Relaxed structures from a DFT study of a free-standing 0.92 nm diameter [100] nanowire of HfSi2 (Cmcm); 15 atoms per repeat

They can include metastable forms, forms that only their symmetry keeps from distorting, and reference structures, such as a clean host or a free molecule. Many lattices were held, and may come from another functional.

A wire (5 Hf and 10 Si atoms), relaxed in PBEsol:
15
Lattice="3.6583 0 0 0 19.7 0 0 -9.85 17.0607" pbc="T F F"
Hf 0 3 6.163
Hf 0 6.85 6.163
Si 1.829 4.925 6.38
Si 1.829 1.127 6.65
Si 1.829 8.724 6.65
Si 1.829 3.054 8.167
Si 1.829 6.796 8.167
Hf 0 1.236 8.65
Hf 0 8.614 8.65
Hf 0 4.925 8.673
Si 1.829 1.713 10.474
Si 1.829 8.137 10.474
Si 0 3.202 10.883
Si 1.829 4.925 10.925
Si 0 6.648 10.883

A wire (5 Hf and 10 Si atoms), relaxed in r2SCAN:
15
Lattice="3.6583 0 0 0 19.7 0 0 -9.85 17.0607" pbc="T F F"
Hf 0 2.991 6.143
Hf 0 6.859 6.143
Si 1.829 4.925 6.363
Si 1.829 1.116 6.646
Si 1.829 8.734 6.646
Si 1.829 3.051 8.145
Si 1.829 6.799 8.145
Hf 0 1.23 8.651
Hf 0 4.925 8.691
Hf 0 8.62 8.651
Si 1.829 1.709 10.484
Si 1.829 8.141 10.484
Si 0 3.185 10.904
Si 0 6.665 10.904
Si 1.829 4.925 10.954

A wire (5 Hf and 10 Si atoms, net moment 0.8 μB), relaxed in r2SCAN:
15
Lattice="3.6583 0 0 0 19.7 0 0 -9.85 17.0607" pbc="T F F"
Hf 0 3.035 6.118
Hf 0 6.816 6.118
Si 1.829 4.925 6.304
Si 1.829 1.151 6.642
Si 1.829 8.699 6.642
Si 1.829 3.078 8.123
Si 1.829 6.772 8.123
Hf 0 1.251 8.643
Hf 0 8.599 8.643
Hf 0 4.925 8.744
Si 1.829 1.742 10.472
Si 1.829 8.107 10.472
Si 0 3.18 10.956
Si 1.829 4.925 11.001
Si 0 6.67 10.956
